When Ba3PtGe3 (space group C2/m) is calculated with r2SCAN, the mean Bader charge on barium atoms is 1.18 e, the mean Bader charge on platinum atoms is -1.21 e and the mean Bader charge on germanium atoms is -0.77 e.

When CsH2I3 (space group P-1, #2) is calculated with r²SCAN+rVV10, the mean Bader charge on cesium atoms is 0.84 e, the mean Bader charge on hydrogen atoms is 0.04 e and the mean Bader charge on iodine atoms is -0.31 e.

We ran r2SCAN on AuNdAs2 (space group Pnma, #62) and found that its mean Bader charge on neodymium atoms is 1.65 e, its mean Bader charge on gold atoms is -0.30 e and its mean Bader charge on arsenic atoms is -0.68 e.

We ran r2SCAN on TaFr2F7 (space group C2/c, #15) and found that its mean Bader charge on francium atoms is 0.96 e, its mean Bader charge on tantalum atoms is 3.28 e and its mean Bader charge on fluorine atoms is -0.74 e.

When AuSn3As2 (space group Immm) is calculated with r2SCAN, the mean Bader charge on gold atoms is -0.76 e, the mean Bader charge on tin atoms is 0.74 e and the mean Bader charge on arsenic atoms is -0.74 e.

We ran r²SCAN+rVV10 on SrCaLa2S4 (space group P2/m) and found that its mean Bader charge on strontium atoms is 1.43 e, its mean Bader charge on calcium atoms is 1.47 e, its mean Bader charge on lanthanum atoms is 1.64 e and its mean Bader charge on sulfur atoms is -1.55 e.

When ZrP2O7 (zirconium pyrophosphate) (space group Pnnm, #58) is calculated with r2SCAN, the mean Bader charge on zirconium atoms is 2.86 e, the mean Bader charge on phosphorus atoms is 3.94 e and the mean Bader charge on oxygen atoms is -1.53 e.

We ran r2SCAN on RhSr2SbO6 (space group P21/c, #14) and found that its mean Bader charge on strontium atoms is 1.63 e, its mean Bader charge on rhodium atoms is 1.41 e, its mean Bader charge on antimony atoms is 3.03 e and its mean Bader charge on oxygen atoms is -1.28 e.

We ran r2SCAN on Pd7InAs2Te2 (space group I4/mmm) and found that its mean Bader charge on palladium atoms is -0.20 e, its mean Bader charge on indium atoms is 0.82 e, its mean Bader charge on arsenic atoms is 0.17 e and its mean Bader charge on tellurium atoms is 0.11 e.

When AlGaV4 (space group Cmmm, #65) is calculated with r2SCAN, the mean Bader charge on vanadium atoms is 0.20 e, the mean Bader charge on gallium atoms is -0.83 e and the mean Bader charge on aluminum atoms is 0.01 e.

We ran r²SCAN+rVV10 on SnO (space group Pmn21) and found that its mean Bader charge on tin atoms is 1.32 e and its mean Bader charge on oxygen atoms is -1.32 e.

When MgCrSi2O6 (space group Pbca) is calculated with r²SCAN+U, the mean Bader charge on magnesium atoms is 1.77 e, the mean Bader charge on chromium atoms is 1.50 e, the mean Bader charge on silicon atoms is 3.33 e and the mean Bader charge on oxygen atoms is -1.65 e.